Calculated properties

According to PBEsol+DMFT, F_O (site 1 of 2) in CaNi4O8 (R-3m, no. 166) (1 in 16) has a largest screened d-shell local moment in the paramagnetic phase of 1.769 μ_B and a max. d-shell μ_inst of 1.838 μ_B.
At the PBEsol+DMFT level, the (110) surface of WFe2Al (P4/mmm) (4.0 Å film) shows a largest screened d-shell local moment in the paramagnetic phase of 1.010 μ_B, a max. d-shell μ_inst of 2.029 μ_B and a mass enhancement factor of 2.328.
According to PBEsol+DMFT, Ni substituting for Fe in Ba3CaFe2O9 (P-3m1) (1 in 6) has a largest screened d-shell local moment in the paramagnetic phase of 2.879 μ_B and a max. d-shell μ_inst of 3.147 μ_B.
At the PBEsol+DMFT level, PdCrO4 (I4_1md, no. 109) shows a largest screened d-shell local moment in the paramagnetic phase of 1.915 μ_B and a max. d-shell μ_inst of 2.350 μ_B.
According to PBEsol+DMFT, the (10-10) surface plane of YRuCo2Ga4 (R-3m, no. 166) (3.5 Å film) has a largest screened d-shell local moment in the paramagnetic phase of 0.913 μ_B, a max. d-shell μ_inst of 1.548 μ_B and a mass enhancement factor of 2.075.
According to PBEsol+DMFT, neutral Pt_Sc in Sc2CrPt9 (P4/mmm, no. 123) (24-atom cell) has a largest screened d-shell local moment in the paramagnetic phase of 4.069 μ_B and a max. d-shell μ_inst of 4.196 μ_B.
At the PBEsol+DMFT level, a (110)-oriented slab of MnNi2Al3 (about 8 Å thick) shows a largest screened d-shell local moment in the paramagnetic phase of 2.944 μ_B and a max. d-shell μ_inst of 3.217 μ_B.
According to PBEsol+DMFT, Heusler CrRu2Sn (remark: not the ground state) has a largest screened d-shell local moment in the paramagnetic phase of 2.691 μ_B and a max. d-shell μ_inst of 3.075 μ_B.
According to PBEsol+DMFT, L12 Ni3Fe has a largest screened d-shell local moment in the paramagnetic phase of 2.526 μ_B and a max. d-shell μ_inst of 2.749 μ_B.
At the PBEsol+DMFT level, the (100) surface plane of LaRuGe (P4/nmm, no. 129) (4.3 Å film) shows a largest screened d-shell local moment in the paramagnetic phase of 0.123 μ_B, a max. d-shell μ_inst of 1.493 μ_B and a mass enhancement factor of 1.093.
At the PBEsol+DMFT level, neutral V_Te in SrNi2TeO6 (R3, no. 146) (40-atom cell) (remark: doubtful: a label or description may not fit the structure that was computed) shows a largest screened d-shell local moment in the paramagnetic phase of 1.835 μ_B and a max. d-shell μ_inst of 1.883 μ_B.
According to PBEsol+DMFT, Mg12RhIn3 (P4/mmm, no. 123) has a largest screened d-shell local moment in the paramagnetic phase of 0.026 μ_B and a max. d-shell μ_inst of 0.938 μ_B.